Simulation summary

Ta3NbO10 in Pm by DFT (PBE) (remark: doubtful: it includes the strain energy of another functional's geometry) -> ΔH_mix relative to Ta2O5 (Pmmn) and Nb2O5 (Pmmn) 1.974 meV per atom